Crystal; Symmetry; Theory; net spin moment [μB per atom]
CoSb2O3I2; P-1; r2SCAN+U+rVV10; 0.00